First-principles data

Ga2AlNAs2 in #8, (0 1 0) facet, t_film = 5.6 Å by PBEsol => ionization potential (IP) 5.22 eV
SrW2O6 in #12, (0 1 0) facet, t_film = 17.6 Å by r2SCAN => ionization potential (IP) 6.23 eV
BeZnTe2 in Pna21, (010) surface, 12.4 Å film by HSE12 => ionization potential (IP) 5.95 eV
Sr5SSe4 in #139, (1 0 0) facet, t_film = 4.4 Å by HISS => ionization potential (IP) 5.39 eV
CdZn3Se2Te2 in #156, (11-20) facet, t_film = 4.2 Å by LDA => ionization potential (IP) 5.93 eV
LuNbO4 (lutetium niobate) in #12, (0 0 1) facet, t_film = 13.5 Å by r2SCAN+D3(BJ)-ATM+SOC => ionization potential (IP) 7.65 eV
NaAlP2Se6 in #5, 2D slab, thickness of 2 layers by rVV10 => ionization potential (IP) 6.10 eV
HfZrSnS6 in #146, 2D slab, thickness of 3 layers by r2SCAN+D3(BJ)+SOC => ionization potential (IP) 6.86 eV
La2WN4 in #70, (0 0 1) facet, t_film = 13.1 Å by HSE06 => ionization potential (IP) 5.57 eV
Tl5BiTe4, (110) film, about 9 Å thick (on the ordered crystal's own axes), with Rb for the outermost Tl by HSE06 => ionization potential (IP) 4.01 eV
BaPo (barium polonide) in #225, (1 1 0) facet, t_film = 5.0 Å by r2SCAN+D4+SOC => ionization potential (IP) 4.03 eV
Ge4SSe2Te, 2D slab by PBEsol => ionization potential (IP) 4.31 eV
Cd2HgS2Te in #119, (1 0 0) facet, t_film = 10.8 Å by sX-LDA => ionization potential (IP) 5.83 eV
MgCu2SiS4 in #121, (1 0 0) facet, t_film = 13.4 Å by MS1 => ionization potential (IP) 5.61 eV
Pb3SeTe2 in #15, (0 1 0) facet, t_film = 6.7 Å by HSE06 => ionization potential (IP) 4.50 eV
KGeNO in #29, (1 0 0) facet, t_film = 11.5 Å by HSE06 => ionization potential (IP) 5.46 eV
antifluorite magnesium germanide in #225, (1 1 1) facet, t_film = 3.7 Å by HSE06@PBE => ionization potential (IP) 3.81 eV
MgHgS2 in #33, (0 1 0) facet, t_film = 4.1 Å by HSE06 => ionization potential (IP) 6.80 eV
Ca3VN3 in #63, (0 0 1) facet, t_film = 12.5 Å by r2SCAN+D3(BJ) => ionization potential (IP) 2.97 eV
Ba5Bi2O2 in #12, (1 1 0) facet, t_film = 10.3 Å by PBEsol => ionization potential (IP) 3.25 eV
InBN2 in #122, (1 1 0) facet, t_film = 4.8 Å by HSE06 => ionization potential (IP) 5.19 eV
SiAs (silicon arsenide), neutral Si vacancy (V_Si) (site 2 of 3) in a sheet, periodic cell with 36 atoms by PBEsol => ionization potential (IP) 4.95 eV
BaCaCdAsBi in #36, (1 0 0) facet, t_film = 6.8 Å by r2SCAN => ionization potential (IP) 3.87 eV
In2SiS3 in #2, 2D slab, thickness of 2 layers by HISS => ionization potential (IP) 5.39 eV
Na2MgSnSe4 in #82, (1 0 0) facet, t_film = 17.2 Å by HSE06 => ionization potential (IP) 6.39 eV
GaAlNAs in #31, (1 1 0) facet, t_film = 12.6 Å by PBEsol+D3(BJ) => ionization potential (IP) 5.41 eV
B2NP in Pmc21, (110) surface, 10.0 Å film by SCAN => ionization potential (IP) 5.36 eV
PbGeTeO6 in #149, (11-20) facet, t_film = 7.7 Å by HISS+SOC => ionization potential (IP) 8.57 eV
InBP2 in R3m, (11-20) surface, 9.1 Å film by r2SCAN => ionization potential (IP) 5.04 eV
In4GaAs4Sb in I-4m2, (100) surface, 4.3 Å film by PBEsol => ionization potential (IP) 4.76 eV
Ca2Hf3O8 in #12, (1 0 0) facet, t_film = 15.7 Å by HSE06 => ionization potential (IP) 5.09 eV
Sb4Te3 in R-3m, (11-20) surface, 8.6 Å film by HSE06 => ionization potential (IP) 4.65 eV